## polar orthorhombic (Pca21) Hf₀.₇₅Zr₀.₂₅O₂ with Y on 12.5% of the cation sites and compensating vacancies on 3.12% of the O sites, σ = 0, Hf₂₁Zr₇Y₄O₆₂ SQS (one configuration), homogeneous P reversal through P4_2/nmc
r2SCAN+rVV10 results
average anion displacement during polarization switching, measured against the cations: 0.406 angstrom
effective charge of an anion over its travel: -2.00 e

## cerium-doped Hf₀.₅Zr₀.₅O₂ in the polar Pca2_1 phase, Ce on 12.5% of cation sites, (111) epitaxial film, biaxial strain of +2%, alloy modelled by one Hf₁₄Zr₁₄Ce₄O₆₄ SQS, spatially uniform switching where the spacer layers turn polar and the polar layers turn into spacers
r2SCAN+rVV10 results
average anion displacement during polarization switching, measured against the cations: 0.496 angstrom
effective charge of an anion over its travel: -1.93 e

## wurtzite ZnO with Li on 16.7% of the cation sites and Al on 16.7% of the cation sites, stress-free, one quasi-random Zn32Li8Al8O48 cell, uniform polarization reversal through the layered hexagonal structure
r2SCAN+rVV10 results
average anion displacement during polarization switching, measured against the cations: 1.204 angstrom
effective charge of an anion over its travel: -2.01 e

## polar orthorhombic Hf₀.₅Zr₀.₅O₂ (space group Pca2_1) with 12.5% of the cations replaced by Y and 6.25% of the anions replaced by F, no applied stress, Hf₁₄Zr₁₄Y₄O₆₀F₄ quasirandom supercell (one configuration), homogeneous reversal via polar-spacer layer interchange
r2SCAN+rVV10 results
average anion displacement during polarization switching, measured against the cations: 0.540 angstrom
effective charge of an anion over its travel: -1.89 e

## ZrO₂ (polar orthorhombic, No. 29) doped with Ca and W on 6.25% and 6.25% of the cation sites respectively, σ = 0, Zr₂₈Ca₂W₂O₆₄ SQS (one configuration), homogeneous P reversal through P4_2/nmc
r2SCAN+rVV10 results
average anion displacement during polarization switching, measured against the cations: 0.561 angstrom
effective charge of an anion over its travel: -1.98 e

## polar orthorhombic (Pca21) ZrO₂ with Nd on 6.25% of the cation sites and compensating vacancies on 1.56% of the O sites, film orientation (111), biaxial strain +2%, one Zr₃₀Nd₂O₆₃ SQS, switching path: uniform, via tetragonal
r2SCAN+rVV10 results
remark: the tetragonal structure is distorted
average anion displacement during polarization switching, measured against the cations: 0.467 angstrom
effective charge of an anion over its travel: -1.96 e

## polar orthorhombic (Pca21) HfO₂ with Be on 3.12% of the cation sites and compensating vacancies on 1.56% of the O sites, (111) epitaxial film, biaxial strain of 0%, alloy modelled by one Hf₃₁BeO₆₃ SQS, spatially uniform switching where the spacer layers turn polar and the polar layers turn into spacers
r2SCAN+rVV10 results
average anion displacement during polarization switching, measured against the cations: 0.504 angstrom
effective charge of an anion over its travel: -1.99 e

## HfO₂ (polar orthorhombic, No. 29) doped with Y and Ta on 6.25% and 6.25% of the cation sites respectively, (001) epitaxial film, biaxial strain of +2%, alloy modelled by one Hf₂₈Y₂Ta₂O₆₄ SQS, spatially uniform switching by oxygen transit through the metal planes, via Pbcm
r2SCAN+rVV10 results
average anion displacement during polarization switching, measured against the cations: 0.727 angstrom
effective charge of an anion over its travel: -2.09 e